Simulation summary

formula	symmetry	system	functional	remark	result
α-alumina	-	Li_Al, charge -1, spin 1/2, about C1 symmetry, nucleus: Li with 5 O at 1.83 to 2.23 Å, part of the defect, 2.41 Å from the atom with the most spin	DD-PBE0 on HSE06 geometries	-	⁷Li isotropic hyperfine coupling constant -2.36 MHz; axial component b of the ⁷Li hyperfine tensor (A∥ = A_iso + 2b) 2.04 MHz; ⁷Li quadrupolar coupling constant C_Q -0.16 MHz; ∫(ρ↑ − ρ↓) dV over the atom's Voronoi cell 0.002 electrons
3C-gallium phosphide	-	Li_Ga, charge -1, spin 1/2, about C3v symmetry, nucleus: Li with 4 P at 2.33 to 2.54 Å, part of the defect, 2.54 Å from the atom with the most spin	PBEsol on HSE06 geometries	-	⁷Li isotropic hyperfine coupling constant -1.44 MHz; axial component b of the ⁷Li hyperfine tensor (A∥ = A_iso + 2b) 1.24 MHz; ⁷Li quadrupolar coupling constant C_Q -0.11 MHz; ∫(ρ↑ − ρ↓) dV over the atom's Voronoi cell 0.039 electrons
β-Ga2O3	C2/m	Li on Ga's site, charge -1, spin 1/2, on the Ga site with 4 O at a mean 1.84 Å, about Cs symmetry, nucleus: Li with 4 O at 1.83 to 2.03 Å, part of the defect, 2.03 Å from the atom with the most spin	DD-PBE0 on HSE06 geometries	-	⁷Li isotropic hyperfine coupling constant -2.56 MHz; axial component b of the ⁷Li hyperfine tensor (A∥ = A_iso + 2b) 3.00 MHz; ⁷Li quadrupolar coupling constant C_Q -0.17 MHz; ∫(ρ↑ − ρ↓) dV over the atom's Voronoi cell -0.001 electrons
rocksalt magnesium oxide	-	(B_Mg + Li_Mg) complex, charge -1, spin 1/2, about Cs symmetry, nucleus: Li with 6 O at 2.06 to 2.18 Å and 1 B at 2.50 Å, part of the defect, 2.5 Å from the atom with the most spin	DD-PBE0 on HSE06 geometries	-	⁷Li isotropic hyperfine coupling constant 2.65 MHz; axial component b of the ⁷Li hyperfine tensor (A∥ = A_iso + 2b) 0.90 MHz; ⁷Li quadrupolar coupling constant C_Q 0.02 MHz; ∫(ρ↑ − ρ↓) dV over the atom's Voronoi cell 0.004 electrons
IGZO	No. 10	(Al_Zn + Li_Zn) complex, Ga and Zn ordered in rows, charge +1, spin 1/2, about C1 symmetry, nucleus: Li with 4 O at 1.92 to 2.04 Å, part of the defect, 2.01 Å from the atom with the most spin	HSE06	-	⁷Li isotropic hyperfine coupling constant -3.15 MHz; axial component b of the ⁷Li hyperfine tensor (A∥ = A_iso + 2b) 2.63 MHz; ⁷Li quadrupolar coupling constant C_Q -0.14 MHz; ∫(ρ↑ − ρ↓) dV over the atom's Voronoi cell -0.004 electrons; p-projected spin magnetization within the atom's PAW sphere -0.001 electrons
α-gallium nitride	-	(Ca_Ga + Liᵢ) complex, charge +1, spin 1/2, about Cs symmetry, nucleus: Li with 3 N at 1.95 to 2.01 Å, 5 Ga at 2.34 to 2.47 Å and 1 Ca at 2.47 Å, part of the defect, 4.57 Å from the atom with the most spin	HSE06	-	⁷Li isotropic hyperfine coupling constant -0.54 MHz; axial component b of the ⁷Li hyperfine tensor (A∥ = A_iso + 2b) 0.34 MHz; ⁷Li quadrupolar coupling constant C_Q -0.17 MHz; ∫(ρ↑ − ρ↓) dV over the atom's Voronoi cell -0.001 electrons
silicon-I	-	(Pt_Si + Liᵢ) complex, charge -1, spin 1, about Cs symmetry, nucleus: Li with 1 Pt at 2.45 Å and 9 Si at 2.45 to 2.77 Å, part of the defect, 2.45 Å from the atom with the most spin	r2SCAN on HSE06 geometries	the ground state is unsure; sensitive to the k-mesh	⁷Li isotropic hyperfine coupling constant 2.03 MHz; axial component b of the ⁷Li hyperfine tensor (A∥ = A_iso + 2b) 0.40 MHz; ⁷Li quadrupolar coupling constant C_Q 0.17 MHz; ∫(ρ↑ − ρ↓) dV over the atom's Voronoi cell 0.035 electrons
alpha-quartz silica	No. 154	(N_O + Liᵢ) complex, charge +1, spin 1/2, about C1 symmetry, nucleus: Li with 3 O at 1.94 to 1.98 Å, 1 N at 2.00 Å and 2 Si at 2.58 Å, part of the defect, 2.0 Å from the atom with the most spin	PBEsol on HSE06 geometries	-	⁷Li isotropic hyperfine coupling constant -2.88 MHz; axial component b of the ⁷Li hyperfine tensor (A∥ = A_iso + 2b) 2.39 MHz; ⁷Li quadrupolar coupling constant C_Q -0.09 MHz; ∫(ρ↑ − ρ↓) dV over the atom's Voronoi cell 0.003 electrons